First-principles data

MACE-MPA-0 (machine-learned potential) run on ordered Zr₀.₇₅Ti₀.₂₅Se₃ in Cm (remark: doubtful: it includes the strain energy of another functional's geometry) finished: formation energy referenced to the P21/m phases of ZrSe₃ and TiSe₃ = 6.161 meV atom⁻¹
HSE run on Sc₂NiIn in P4/mmm, Scᵢ⁰, supercell size: 32 atoms, reference: pure elements (remark: doubtful: it includes the strain energy of another functional's geometry) finished: energy of formation = 3.68 eV
r2SCAN+D3(BJ) run on FeC₆Sn₂N₆ in P-3, two-dimensional crystal, layer count 1 finished: computed Eg (direct) = 4.205 eV
BEEF-vdW run on Ti₂RhPdGa₂ in P-6m2, V(Ga)⁰ (next to 3 Pd, 2 Rh and 6 Ti), supercell size: 36 atoms, reference: pure elements (remark: doubtful: it includes the strain energy of another functional's geometry) finished: energy of formation = 1.66 eV
GGA-PBEsol run on ZrTaIr₂ in P4/mmm, Zr(Ta)⁰, supercell size: 32 atoms, reference: pure elements finished: energy of formation = -0.14 eV
WC run on (010) W₄Ni₃ surface in Cm, 4.0 Å thick film (remark: doubtful: the cell's symmetry or starting geometry may have kept it from a lower structure) finished: vacuum work function = 3.98 eV
HSE06+D3(BJ) run on HSbS2 in P-1, neutral Sb vacancy, 32-atom cell finished: computed E_gap (HOMO-LUMO) = 0.693 eV, total magnetic moment per cell = 1 Bohr magnetons, largest local magnetic moment (spin contribution) = 0.187 Bohr magnetons
GGA-PBEsol run on Ti₄O₅ in I4/m, Nb(Ti), 1 of 16 replaced finished: substitutional energy = 1.92 eV
GGA-PBEsol run on NaFeAlH₆ in P312, Fᵢ⁰, supercell size: 72 atoms, reference: pure elements finished: energy of formation = -3.56 eV
GGA-PBEsol run on YIr₆Ge₃Si in P-6m2, Irᵢ⁰, supercell of 33 atoms finished: DOS near EF (about ±0.4 eV) = 0.375 states/eV per atom
GGA-PBEsol run on La₂Pt₂Pd₄B in I4/mmm, Nᵢ⁰, supercell of 36 atoms finished: DOS near EF (about ±0.4 eV) = 0.294 states/eV per atom
GGA-PBEsol run on LaFeAl₂O₆ in R3, Fe(Al)⁰ (site 2 of 2), supercell size: 40 atoms, reference: pure elements (remark: not the ground state) finished: energy of formation = 5.12 eV
HSE03+SOC run on Pt₂Si₃ in P6₃/mmc, Rh(Si) (6-fold site), 16.7% Rh doping finished: DOS near EF (about ±0.4 eV) = 0.325 states/eV per atom
r²SCAN run on Ca₂MgPd₃Sb₄ in P-4m2, Y(Ca), 1 of 8 replaced finished: DOS near EF (about ±0.4 eV) = 0.330 states/eV per atom
r2SCAN+D4 run on Cd₅ZnS₄Se₂ in Cm, V(Cd)⁰ (site 4 of 5), supercell of 24 atoms (remark: doubtful: the moment doesn't fit the electron count, so bands are partly filled on this k-mesh) finished: total magnetic moment per cell = 1.344 Bohr magnetons, largest local magnetic moment (spin contribution) = 0.254 Bohr magnetons
r²SCAN run on MnHfAs2O8 in I-4m2, neutral As vacancy (site 2 of 2), 36-atom cell, from the pure elements (remark: not the ground state; doubtful) finished: energy of formation = 8.07 eV
PET-MAD-S 1.6 (machine-learned potential) run on TiAgAl₂ in I-4m2, V(Ti)⁰, supercell size: 36 atoms, reference: pure elements finished: energy of formation = 1.42 eV
r²SCAN run on (110) ordered CaS₀.₈Se₀.₂ surface in C2/m, 7.6 Å thick film finished: valence band maximum below the vacuum level = 4.72 eV
HISS run on BaCrS2 in P4/nmm, (100) surface, 4.5 Å film finished: largest local magnetic moment (spin contribution) = 3.484 Bohr magnetons
GGA-PBEsol run on (001) ordered Sn₀.₅Ge₀.₅ surface in P2₁, 15.1 Å layer with hydrogen surface passivation finished: valence band maximum below the vacuum level = 4.80 eV
r2SCAN+SOC run on KPbF2Br in Cmcm, (100) surface, 5.9 Å film (remark: doubtful: it includes the strain energy of another functional's geometry) finished: γ_surf = 0.33 J/m²
r2SCAN+rVV10 run on Hf₃Te₂ in I4/mmm, two-dimensional crystal, layer count 1 finished: heat of formation = -0.62 eV/atom
r²SCAN run on MgHgZn2Se4 in Cm finished: electron effective mass m* = 0.12 m0
HSE run on (100) BaS₃ surface in Aea2, 10.3 Å thick film finished: γ_surf = 0.25 J/m²
HSE run on Mg3RhPt2 in P-3m1, Ca substituting for Mg (next to 4 Pt and 4 Rh), 1 in 24 finished: substitutional energy = 1.08 eV
GGA-PBEsol run on ordered Hf₀.₆Zr₀.₄S₁.₈Se₀.₂ in P3m1, Cl(S) (site 7 of 9), 1 of 27 replaced (remark: doubtful) finished: total magnetic moment per cell = 0.000 Bohr magnetons, largest local magnetic moment (spin contribution) = 0.000 Bohr magnetons
r²SCAN run on (100) Ba₅Mg surface in C2/m, 13.6 Å thick film finished: vacuum work function = 2.37 eV
r²SCAN run on W₃Ni₂N in P4₁32, V(Ni)⁰, supercell of 24 atoms (remark: doubtful: the result may have an error that comes from the set-up or the analysis) finished: average outward movement of the atoms coordinating the defect site = -0.005 Å
r²SCAN run on Rb2NiAs2 in Cmcm, (100) surface, 13.5 Å film (remark: doubtful: it includes the strain energy of another functional's geometry) finished: γ_surf = 0.33 J/m²
r²SCAN run on cubic perovskite BaNbO₃, Cl(O), 1 of 24 replaced finished: average of the 2 shortest interatomic distances from the doping site = 2.330 Å, atomic volume change ΔΩ/Ω0 = 3.039 %
HSE run on CoSi₄ in P3₁21, Fe(Co), 1 of 6 replaced finished: DOS near EF (about ±0.4 eV) = 0.173 states/eV per atom
rSCAN run on BeSiAs₂ in Pmn2₁ finished: heat of formation = -0.24 eV/atom